Relaxed structures from a DFT study of Y on Hf's site next to a vacancy of O in HfSiO4 (I41/amd)

They can include metastable forms and reference structures, such as a clean host or a free molecule. Learned potentials proposed many of the starting structures, and made any amorphous part.

A periodic cell (Hf29O119Si30Y, charge -2, net moment 1 μB), relaxed in DD-r2SCAN (26.9% exact exchange):
179
Lattice="9.8282 3.2761 8.9057 3.2761 -9.8282 -8.9057 -3.2761 9.8282 -8.9057" pbc="T T T"
O -0.004 1.157 -15.935
O 1.199 -3.277 -14.427
O 1.199 -0.002 -13.776
Hf 3.27 -0.012 -13.355
Si 0 3.269 -13.339
O 3.276 -2.072 -12.982
O 3.293 2.062 -12.932
O 0.002 2.064 -12.266
O 0.002 4.478 -12.27
Si 3.276 -3.284 -11.897
Si 3.282 3.272 -11.87
O 2.068 -0.009 -11.464
O 4.48 -0.012 -11.462
O -2.068 6.562 -11.446
O 1.999 -3.225 -10.933
O 4.553 -3.224 -10.933
O 2.071 3.281 -10.807
O 4.488 3.282 -10.803
Si 3.274 -0.016 -10.38
Hf 0.007 3.274 -10.383
Hf 6.552 3.282 -10.39
Si 3.277 -6.269 -10.304
O 6.571 -1.198 -9.983
O 0.001 1.207 -9.965
O 6.546 1.213 -9.973
O 0.002 5.347 -9.966
O 3.275 1.229 -9.351
O 3.276 -7.671 -9.345
O 3.273 -1.182 -9.295
O 3.281 5.341 -9.318
Y 3.276 -3.524 -8.961
Hf 3.272 -9.739 -8.929
Si 6.553 0.001 -8.91
Hf 3.279 3.26 -8.9
Si 0.001 6.557 -8.904
O 1.109 -3.301 -8.519
O 5.442 -3.302 -8.519
O 1.211 3.273 -8.488
O 5.348 3.274 -8.486
O 7.758 3.284 -8.493
O 5.365 -6.542 -7.812
O 1.195 -0.002 -7.833
O 5.355 0.005 -7.834
O 7.762 -0.001 -7.846
O -1.207 6.557 -7.842
O 1.21 6.555 -7.841
Hf 3.276 -6.582 -7.389
Si 6.597 -3.281 -7.42
Hf 3.274 -0.064 -7.445
Si 0.006 3.273 -7.414
Si 6.555 3.278 -7.42
Hf 3.278 6.545 -7.419
O 9.82 2.041 -6.991
O 3.278 2.052 -7.019
O 3.278 4.472 -7.004
O 3.279 -4.543 -6.894
O 3.28 -2.035 -6.899
O -0.004 2.062 -6.359
O 6.564 2.069 -6.355
O 0.005 4.487 -6.366
O 6.545 4.483 -6.351
O -0.01 8.622 -6.367
O 6.579 -4.481 -6.338
O 6.564 -2.071 -6.35
Hf 6.545 -6.549 -5.931
Si 3.281 -3.285 -5.915
Hf 0.005 0.002 -5.936
Hf 6.547 -0.004 -5.942
Si 3.277 3.253 -5.946
Si 9.819 3.252 -5.939
Hf -0.002 6.546 -5.937
Hf 6.558 6.557 -5.935
O 4.509 -6.576 -5.461
O 2.061 0.014 -5.51
O 4.495 0.016 -5.508
O 8.612 -0.014 -5.532
O 4.487 6.546 -5.535
O 8.595 6.53 -5.46
O 2.077 6.551 -5.523
O 8.629 -3.277 -4.877
O 2.068 3.264 -4.883
O 4.484 3.257 -4.879
O 8.613 3.287 -4.87
O 2.062 9.826 -4.867
O 2.069 -3.284 -4.835
O 4.49 -3.283 -4.832
Si 3.277 0.001 -4.457
Si 9.815 -0.002 -4.458
Si 3.287 6.551 -4.457
Hf 6.562 -3.278 -4.445
Hf 0.003 3.271 -4.401
Hf 6.54 3.277 -4.448
O -0.01 1.193 -4.059
O 0.002 5.349 -4.079
O 6.564 -5.346 -4.027
O 6.552 -1.208 -4.033
O 6.558 1.208 -4.035
O 6.533 5.345 -4.028
O 6.54 7.765 -4.026
O 9.823 -5.349 -3.386
O 3.274 -1.205 -3.384
O 9.799 -1.21 -3.396
O 3.28 1.203 -3.38
O 9.777 1.219 -3.41
O 3.307 5.34 -3.399
O 3.324 7.772 -3.409
Hf 3.279 -3.277 -2.966
Hf 9.874 -3.273 -2.968
Si -0.004 0.012 -2.972
Si 6.552 0.001 -2.969
Hf 3.232 3.276 -2.969
Hf 9.825 3.271 -2.968
Si 6.548 6.555 -2.965
Hf 3.272 9.824 -2.971
O 7.767 -3.28 -2.551
O 11.899 -3.3 -2.568
O 1.207 3.25 -2.571
O 5.337 3.27 -2.554
O 7.752 3.284 -2.552
O 5.345 9.846 -2.552
O 5.35 -3.278 -2.538
O 1.205 0.016 -1.909
O 5.338 -0.001 -1.907
O 7.75 -0.001 -1.895
O 5.351 6.557 -1.89
O 7.764 6.555 -1.905
Si 6.564 -3.281 -1.481
Hf 3.268 0.008 -1.491
Hf 9.835 0.002 -1.486
Si 6.541 3.279 -1.487
Hf 3.268 6.555 -1.484
Si 6.549 9.857 -1.479
O 9.827 -4.488 -1.058
O 3.277 -2.063 -1.066
O 9.828 -2.075 -1.073
O 3.277 2.065 -1.057
O 9.804 2.074 -1.076
O 3.277 4.478 -1.074
O 6.55 -2.072 -0.414
O 6.542 2.071 -0.418
O 6.556 4.486 -0.418
O 6.556 8.639 -0.42
O 6.547 11.067 -0.419
Si 9.831 -3.275 0.003
Hf 6.534 -0.001 -0.004
Si 3.273 3.279 0.004
Si 9.822 3.271 0.002
Hf 6.569 6.561 -0.004
O 2.06 0.01 0.409
O 4.47 0.002 0.413
O 8.552 0.007 0.446
O 4.55 6.557 0.445
O 8.633 6.551 0.413
O 8.611 -3.271 1.058
O 11.014 -3.268 1.094
O 4.492 3.283 1.062
O 8.612 3.267 1.065
Si 3.264 0.005 1.481
Si 9.782 -0.003 1.485
Hf 6.549 3.278 1.484
Hf 6.551 9.838 1.478
O 6.532 -1.21 1.906
O 6.524 1.21 1.904
O 6.574 5.342 1.903
O 6.576 7.762 1.898
O 9.8 -1.203 2.566
O 3.274 1.208 2.553
O 9.818 1.205 2.558
Si 6.542 0.001 2.968
Si 6.563 6.554 2.966
O 5.344 3.277 3.384
O 7.756 3.267 3.385
O 7.753 0.015 4.031
O 7.769 6.553 4.03
Hf 9.832 0.004 4.457
Si 6.55 3.274 4.452
O 9.827 2.068 4.879
O 6.548 2.067 5.52
O 8.615 3.29 6.998

A periodic cell (Hf29O119Si30Y, charge +1), relaxed in r2SCAN:
179
Lattice="9.8719 3.2906 8.956 3.2906 -9.8719 -8.956 -3.2906 9.8719 -8.956" pbc="T T T"
O -0.004 1.168 -15.992
O 1.213 -3.299 -14.518
O 1.217 -0.01 -13.846
Hf 3.296 0.023 -13.427
Si 0 3.27 -13.4
O 3.29 -2.041 -13.035
O 3.3 2.098 -13.009
O 0.006 2.06 -12.336
O -0.009 4.495 -12.349
Si 3.291 -3.268 -11.974
Si 3.288 3.312 -11.933
O 2.077 0.039 -11.528
O 4.506 0.041 -11.53
O -2.082 6.617 -11.538
O 2.041 -3.327 -10.96
O 4.54 -3.32 -10.958
O 2.072 3.321 -10.861
O 4.508 3.327 -10.868
Si 3.292 0.085 -10.453
Hf 0.004 3.279 -10.435
Hf 6.561 3.278 -10.433
O 6.586 -1.21 -10.041
O -0.002 1.201 -10.039
O 6.562 1.213 -10.022
O -0.011 5.355 -10.027
O 3.287 -7.805 -9.442
O 3.295 -1.087 -9.351
O 3.296 1.297 -9.383
O 3.288 5.385 -9.368
Y 3.29 -3.202 -8.992
Si 6.577 -0.007 -8.953
Si 0.004 6.578 -8.963
Hf 9.866 3.202 -8.902
Hf 3.29 3.322 -8.942
O 1.119 -3.354 -8.582
O 5.46 -3.318 -8.574
O 1.216 3.247 -8.518
O 5.366 3.304 -8.533
O 7.797 3.286 -8.51
O 5.282 -6.518 -7.936
O 1.201 -0.015 -7.901
O 5.368 0.002 -7.868
O 7.794 -0.015 -7.881
O -1.208 6.592 -7.882
O 1.22 6.59 -7.885
Si 6.628 -3.294 -7.471
Hf 3.301 0.014 -7.46
Si 6.574 3.29 -7.451
Hf 3.302 6.595 -7.469
Si 0.003 3.236 -7.448
Hf 3.29 -6.676 -7.344
O 3.284 -4.587 -7.068
O 3.267 -2.045 -6.966
O 9.869 2.042 -7.029
O 3.287 2.087 -7.043
O 3.29 4.52 -7.037
O 6.603 -4.509 -6.389
O 6.585 -2.083 -6.386
O 6.569 2.076 -6.378
O -0.002 4.501 -6.423
O 6.591 4.51 -6.383
O 0.01 8.687 -6.389
O -0.003 2.054 -6.3
Si 3.28 -3.339 -5.998
Hf 6.569 -0.005 -5.968
Si 3.288 3.298 -5.968
Hf 0.003 6.635 -6.006
Hf 6.565 6.572 -5.959
Hf 6.6 -6.562 -5.949
Si 9.87 3.247 -5.946
O 8.65 -0.016 -5.567
O 2.08 6.594 -5.564
O 4.509 6.594 -5.564
O 4.503 -6.625 -5.532
O 4.476 0.03 -5.546
O 2.017 0.069 -5.537
O 8.66 6.53 -5.531
O 2.063 -3.342 -4.91
O 4.494 -3.348 -4.909
O 8.662 -3.31 -4.898
O 2.063 3.302 -4.898
O 4.498 3.287 -4.89
O 8.652 3.281 -4.887
O 2.078 9.883 -4.891
Hf -0.002 3.456 -4.553
Hf 6.571 -3.287 -4.491
Si 3.254 0.014 -4.478
Si 9.864 -0.008 -4.49
Hf 6.576 3.283 -4.472
Si 3.293 6.594 -4.484
O 6.576 -5.359 -4.068
O 6.565 -1.217 -4.068
O 6.576 1.211 -4.066
O 0.003 5.426 -4.147
O 6.572 5.368 -4.062
O 6.589 7.8 -4.055
O 9.925 -5.365 -3.39
O 3.269 -1.22 -3.425
O 9.838 -1.226 -3.422
O 3.232 1.215 -3.381
O 9.855 1.21 -3.423
O -0.003 1.498 -3.357
O 3.319 5.371 -3.422
O 3.311 7.812 -3.416
Hf 3.294 -3.294 -3.002
Hf 9.851 -3.282 -2.986
Si 6.572 -0.003 -2.991
Hf 3.301 3.311 -2.984
Hf 9.872 3.272 -2.986
Si 6.586 6.577 -2.98
Hf 3.286 9.877 -2.984
O 5.358 -3.286 -2.575
O 7.784 -3.302 -2.577
O 5.366 3.273 -2.575
O 7.793 3.287 -2.565
O 5.379 9.904 -2.577
O 11.917 -3.119 -2.526
O 1.238 3.462 -2.525
Si -0.005 2.602 -1.991
O 5.351 -0.003 -1.922
O 7.781 0.001 -1.914
O 5.375 6.582 -1.908
O 7.806 6.566 -1.911
O 1.218 -0.16 -1.833
Si 6.573 -3.281 -1.499
Hf 3.299 -0.01 -1.484
Hf 9.86 -0.023 -1.51
Si 6.575 3.281 -1.496
Hf 3.299 6.582 -1.496
Si 6.586 9.855 -1.491
O 9.921 -4.516 -1.075
O 3.305 -2.082 -1.084
O 9.812 -2.088 -1.088
O 3.24 2.075 -1.072
O 9.872 2.056 -1.101
O 3.344 4.506 -1.086
O 6.58 -2.07 -0.42
O 6.554 2.073 -0.416
O 6.568 4.49 -0.415
O 6.603 8.631 -0.432
O 6.579 11.038 -0.376
Si 9.904 -3.293 -0.009
Hf 6.563 0.001 -0.007
Si 3.252 3.301 -0.008
Si 9.866 3.268 -0.036
Hf 6.596 6.563 -0.005
O 2.063 0.011 0.442
O 4.492 0.02 0.414
O 8.589 -0.004 0.43
O 8.666 6.516 0.434
O 4.571 6.59 0.436
O 11.164 -3.239 1.023
O 8.65 3.256 1.046
O 8.7 -3.313 1.083
O 4.456 3.279 1.09
Si 9.821 -0.051 1.472
Si 3.287 0.031 1.498
Hf 6.55 3.288 1.48
Hf 6.578 9.828 1.499
O 6.569 -1.207 1.912
O 6.568 1.23 1.92
O 6.594 5.345 1.914
O 6.609 7.775 1.911
O 9.844 -1.237 2.579
O 3.275 1.246 2.571
O 9.867 1.174 2.55
Hf 9.867 3.207 2.858
Si 6.579 0.009 2.986
Si 6.587 6.561 2.986
O 5.388 3.302 3.407
O 7.837 3.328 3.409
O 7.804 0.019 4.055
O 7.808 6.575 4.06
Hf 9.873 -0.015 4.477
Si 6.611 3.299 4.48
O 9.87 2.222 4.822
O 6.591 2.081 5.552
Si 9.868 3.208 6.079
O 8.646 3.134 7.123

A periodic cell (Hf29O119Si30Y, charge -1), relaxed in r2SCAN:
179
Lattice="9.8719 3.2906 8.956 3.2906 -9.8719 -8.956 -3.2906 9.8719 -8.956" pbc="T T T"
O -0.005 1.194 -15.994
O 1.209 -3.286 -14.511
O 1.209 -0.009 -13.849
Hf 3.286 0.001 -13.434
Si 0 3.273 -13.426
O 3.291 -2.066 -13.045
O 3.298 2.08 -13.013
O 0.001 4.492 -12.355
O 0.002 2.065 -12.345
Si 3.29 -3.289 -11.975
Si 3.294 3.296 -11.939
O 2.075 0.014 -11.53
O 4.503 0.014 -11.529
O -2.073 6.584 -11.525
O 2.03 -3.303 -10.969
O 4.55 -3.304 -10.969
O 2.077 3.304 -10.867
O 4.51 3.309 -10.867
Si 3.289 0.034 -10.446
Hf 0.008 3.286 -10.443
Hf 6.58 3.294 -10.447
Si 3.291 -6.403 -10.331
O 6.59 -1.208 -10.041
O 0.001 1.213 -10.024
O 6.578 1.219 -10.029
O 0.001 5.366 -10.034
O 3.289 -7.767 -9.363
O 3.288 -1.142 -9.353
O 3.291 1.265 -9.391
O 3.294 5.373 -9.369
Hf 3.285 -9.849 -8.965
Y 3.29 -3.351 -8.991
Si 6.581 0 -8.958
Si 0.001 6.582 -8.96
Hf 3.292 3.297 -8.946
O 1.11 -3.311 -8.568
O 5.471 -3.31 -8.569
O 1.22 3.292 -8.535
O 5.368 3.295 -8.535
O 7.795 3.294 -8.536
O 5.361 -6.56 -7.88
O 1.206 0.001 -7.873
O 5.373 0.005 -7.875
O 7.799 -0.005 -7.887
O -1.214 6.584 -7.885
O 1.216 6.582 -7.885
Si 6.637 -3.293 -7.465
Hf 3.289 -0.031 -7.47
Si 0.008 3.287 -7.453
Si 6.581 3.293 -7.46
Hf 3.29 6.582 -7.462
Hf 3.29 -6.627 -7.448
O 3.292 -4.583 -7.012
O 3.293 -2.064 -6.97
O 3.286 2.069 -7.047
O 9.865 2.066 -7.046
O 3.287 4.503 -7.037
O 6.611 -4.505 -6.381
O 6.6 -2.079 -6.384
O -0.001 2.072 -6.382
O 6.585 2.077 -6.387
O 0.004 4.507 -6.393
O 6.58 4.509 -6.387
O -0.006 8.661 -6.396
Hf 6.582 -6.575 -5.965
Si 3.294 -3.328 -5.974
Hf 0.002 0.003 -5.967
Hf 6.577 -0.002 -5.973
Si 3.285 3.279 -5.968
Si 9.864 3.27 -5.964
Hf -0.001 6.578 -5.978
Hf 6.58 6.586 -5.967
O 8.653 -0.003 -5.564
O 2.08 6.581 -5.556
O 4.507 6.583 -5.562
O 4.511 -6.618 -5.538
O 2.069 0.01 -5.546
O 4.51 0.012 -5.545
O 8.651 6.545 -5.537
O 2.076 -3.329 -4.89
O 4.51 -3.328 -4.889
O 8.668 -3.297 -4.899
O 2.072 3.284 -4.887
O 4.503 3.278 -4.897
O 8.649 3.288 -4.891
O 2.069 9.873 -4.892
Hf 6.59 -3.291 -4.479
Si 3.289 -0.001 -4.48
Si 9.863 -0.002 -4.481
Hf 6.57 3.289 -4.473
Si 3.296 6.58 -4.479
Hf 0.002 3.295 -4.429
O 6.581 -5.366 -4.063
O 6.577 -1.215 -4.061
O -0.007 1.213 -4.058
O 6.583 1.214 -4.062
O 0 5.375 -4.102
O 6.572 5.365 -4.058
O 6.583 7.795 -4.06
O 9.879 -5.366 -3.398
O 3.287 -1.222 -3.409
O 9.841 -1.22 -3.414
O 3.283 1.209 -3.395
O 9.844 1.219 -3.414
O 3.321 5.36 -3.414
O 3.314 7.803 -3.415
Hf 3.294 -3.299 -2.995
Hf 9.901 -3.286 -2.978
Si 6.577 0 -2.987
Hf 3.262 3.293 -2.978
Hf 9.868 3.283 -2.98
Si 6.583 6.581 -2.984
Hf 3.288 9.87 -2.987
O 5.369 -3.29 -2.566
O 7.8 -3.296 -2.571
O 5.359 3.285 -2.57
O 7.789 3.295 -2.566
O 5.369 9.876 -2.571
O 11.958 -3.265 -2.544
O 1.205 3.313 -2.545
O 1.211 0.001 -1.907
O 5.356 -0.001 -1.918
O 7.785 0.002 -1.907
O 5.375 6.586 -1.905
O 7.804 6.579 -1.914
Si 6.587 -3.289 -1.495
Hf 3.282 0.001 -1.496
Hf 9.869 -0.002 -1.492
Si 6.571 3.292 -1.493
Hf 3.292 6.581 -1.492
Si 6.583 9.879 -1.494
O 9.878 -4.508 -1.067
O 3.289 -2.075 -1.079
O 9.851 -2.08 -1.08
O 3.284 2.073 -1.067
O 9.859 2.079 -1.081
O 3.311 4.501 -1.08
O 6.578 -2.074 -0.418
O 6.566 2.078 -0.416
O 6.582 4.505 -0.415
O 6.592 8.662 -0.419
O 6.58 11.094 -0.42
Si 9.874 -3.288 0.001
Hf 6.558 0.002 -0.005
Si 3.288 3.293 0.001
Si 9.869 3.286 0.004
Hf 6.605 6.583 -0.002
O 2.063 0.005 0.417
O 4.488 0.003 0.412
O 8.584 0.008 0.441
O 4.58 6.588 0.441
O 8.672 6.577 0.416
O 8.659 -3.292 1.076
O 11.09 -3.269 1.077
O 4.5 3.291 1.08
O 8.651 3.282 1.076
Si 3.278 0.005 1.492
Si 9.817 -0.001 1.492
Hf 6.579 3.291 1.495
Hf 6.582 9.87 1.49
O 6.559 -1.216 1.914
O 6.553 1.219 1.915
O 6.61 5.362 1.918
O 6.612 7.797 1.917
O 9.841 -1.214 2.576
O 3.282 1.22 2.567
O 9.857 1.212 2.575
Si 6.57 0.001 2.986
Si 6.598 6.58 2.99
O 5.366 3.296 3.407
O 7.795 3.284 3.405
O 7.789 0.007 4.058
O 7.807 6.58 4.074
Hf 9.873 0.002 4.476
Si 6.583 3.292 4.481
O 9.873 2.076 4.901
O 6.579 2.077 5.556
Si 9.868 3.295 5.974
O 8.654 3.29 7.05

A periodic cell (Hf29O119Si30Y, charge -2, net moment 1 μB), relaxed in r2SCAN:
179
Lattice="9.8719 3.2906 8.956 3.2906 -9.8719 -8.956 -3.2906 9.8719 -8.956" pbc="T T T"
O -0.004 1.168 -16.023
O 1.207 -3.29 -14.511
O 1.207 -0.002 -13.851
Hf 3.285 -0.015 -13.429
Si 0 3.282 -13.417
O 3.29 -2.082 -13.053
O 3.307 2.069 -13.007
O 0.002 2.07 -12.335
O 0.002 4.499 -12.34
Si 3.291 -3.304 -11.962
Si 3.296 3.286 -11.938
O 2.075 -0.009 -11.53
O 4.502 -0.012 -11.528
O -2.075 6.591 -11.515
O 2.005 -3.24 -10.991
O 4.577 -3.239 -10.991
O 2.078 3.296 -10.867
O 4.51 3.297 -10.863
Si 3.292 -6.29 -10.353
Si 3.289 -0.013 -10.439
Hf 0.007 3.288 -10.442
Hf 6.58 3.297 -10.449
O 6.6 -1.205 -10.042
O 0.001 1.214 -10.023
O 6.575 1.221 -10.031
O 0.002 5.368 -10.026
O 3.291 -7.711 -9.395
O 3.29 1.239 -9.402
O 3.296 5.363 -9.368
O 3.288 -1.187 -9.345
Hf 3.286 -9.784 -8.978
Y 3.29 -3.527 -9.014
Si 6.582 0.002 -8.96
Hf 3.293 3.276 -8.95
Si 0.001 6.586 -8.956
O 1.115 -3.314 -8.569
O 5.465 -3.315 -8.568
O 1.219 3.288 -8.538
O 5.369 3.289 -8.535
O 7.795 3.299 -8.542
O 5.382 -6.57 -7.858
O 1.202 -0.002 -7.875
O 5.376 0.004 -7.877
O 7.798 -0.002 -7.888
O -1.214 6.587 -7.884
O 1.218 6.584 -7.884
Si 6.628 -3.295 -7.463
Hf 3.289 -0.064 -7.485
Si 0.007 3.287 -7.455
Si 6.584 3.292 -7.462
Hf 3.292 6.575 -7.462
Hf 3.29 -6.614 -7.434
O 3.291 2.059 -7.059
O 9.863 2.049 -7.032
O 3.292 4.495 -7.045
O 3.293 -4.57 -6.945
O 3.294 -2.047 -6.944
O 6.608 -4.503 -6.373
O 6.594 -2.079 -6.383
O -0.004 2.069 -6.392
O 6.592 2.076 -6.389
O 0.005 4.509 -6.4
O 6.574 4.506 -6.386
O -0.01 8.659 -6.4
Hf 6.574 -6.579 -5.965
Si 3.296 -3.305 -5.953
Hf 0.005 0.003 -5.969
Hf 6.576 -0.004 -5.975
Si 3.29 3.268 -5.979
Si 9.863 3.267 -5.971
Hf -0.002 6.575 -5.971
Hf 6.587 6.586 -5.968
O 8.649 -0.014 -5.566
O 2.084 6.581 -5.557
O 4.509 6.576 -5.569
O 4.528 -6.608 -5.5
O 2.068 0.013 -5.543
O 4.516 0.015 -5.542
O 8.634 6.556 -5.499
O 2.076 -3.303 -4.865
O 4.513 -3.302 -4.863
O 8.666 -3.292 -4.904
O 2.074 3.278 -4.907
O 4.505 3.272 -4.905
O 8.648 3.303 -4.895
O 2.069 9.869 -4.893
Hf 6.592 -3.293 -4.47
Si 3.292 0 -4.482
Si 9.858 -0.001 -4.483
Hf 6.568 3.292 -4.472
Si 3.302 6.581 -4.482
Hf 0.003 3.286 -4.424
O 6.592 -5.369 -4.053
O 6.58 -1.215 -4.058
O -0.01 1.202 -4.08
O 6.587 1.215 -4.06
O 0.002 5.37 -4.106
O 6.563 5.367 -4.053
O 6.571 7.801 -4.052
O 9.867 -5.371 -3.402
O 3.288 -1.215 -3.403
O 9.843 -1.216 -3.414
O 3.295 1.209 -3.397
O 9.819 1.228 -3.428
O 3.321 5.363 -3.417
O 3.34 7.81 -3.427
Hf 3.294 -3.292 -2.985
Hf 9.919 -3.287 -2.984
Si -0.004 0.012 -2.987
Si 6.581 0 -2.985
Hf 3.245 3.291 -2.986
Hf 9.868 3.285 -2.984
Si 6.578 6.584 -2.982
Hf 3.287 9.868 -2.988
O 5.37 -3.293 -2.555
O 7.802 -3.296 -2.568
O 11.949 -3.308 -2.576
O 1.215 3.27 -2.58
O 5.359 3.284 -2.57
O 7.789 3.299 -2.567
O 5.367 9.89 -2.569
O 1.213 0.016 -1.917
O 5.359 -0.001 -1.916
O 7.786 0 -1.904
O 5.374 6.587 -1.899
O 7.802 6.583 -1.914
Si 6.593 -3.296 -1.49
Hf 3.283 0.008 -1.499
Hf 9.878 0.002 -1.495
Si 6.57 3.293 -1.495
Hf 3.283 6.585 -1.493
Si 6.58 9.9 -1.487
O 9.871 -4.511 -1.065
O 3.291 -2.071 -1.074
O 9.87 -2.081 -1.081
O 3.291 2.071 -1.064
O 9.848 2.082 -1.084
O 3.293 4.5 -1.082
O 6.578 -2.079 -0.415
O 6.57 2.078 -0.418
O 6.585 4.508 -0.418
O 6.587 8.675 -0.421
O 6.577 11.117 -0.419
Si 9.874 -3.29 0.002
Hf 6.563 -0.001 -0.004
Si 3.287 3.293 0.003
Si 9.866 3.285 0.002
Hf 6.599 6.59 -0.004
O 2.067 0.009 0.411
O 4.492 0.001 0.414
O 8.586 0.008 0.447
O 4.575 6.587 0.447
O 8.67 6.579 0.414
O 8.649 -3.286 1.067
O 11.069 -3.281 1.099
O 4.512 3.298 1.071
O 8.648 3.282 1.074
Si 3.278 0.005 1.49
Si 9.824 -0.002 1.493
Hf 6.578 3.293 1.493
Hf 6.581 9.882 1.486
O 6.561 -1.218 1.915
O 6.551 1.218 1.913
O 6.605 5.364 1.913
O 6.608 7.799 1.908
O 9.844 -1.211 2.581
O 3.288 1.215 2.569
O 9.861 1.213 2.575
Si 6.571 0.001 2.985
Si 6.594 6.584 2.983
O 5.365 3.292 3.402
O 7.793 3.282 3.403
O 7.79 0.016 4.055
O 7.807 6.582 4.057
Hf 9.875 0.004 4.482
Si 6.579 3.289 4.478
O 9.871 2.076 4.905
O 6.577 2.074 5.554
O 8.651 3.305 7.041
